Computed values

GGA-PBEsol gives LaCuSnS3 (P2_1/m, #11) (under biaxial strain of +1% in the (001) plane) a static dielectric constant ε_0 of 23.8.

r²SCAN gives pyrochlore lutetium dititanate (at 6 GPa) a static dielectric constant ε_0 of 132.3.

r²SCAN predicts that SrLa2SnO6 (R-3, #148) has a static dielectric constant ε_0 of 19.7.

GGA-PBEsol gives calcium thioaluminate (CaAl2S4) (I422, #97) a static dielectric constant ε_0 of 12.3.

GGA-PBEsol gives sodium triniobate (NaNb3O8) (C2/c, #15) a static dielectric constant ε_0 of 26.4.

GGA-PBEsol predicts that Sc3InYN5 (R3m, #160) (remark: doubtful) has a static dielectric constant ε_0 of 54.3.

GGA-PBEsol gives HgZn3S3Se (P3m1, #156) (remark: doubtful) a static dielectric constant ε_0 of 11.6.

GGA-PBEsol predicts that GeHfO3 (P21/m) has a static dielectric constant ε_0 of 24.5.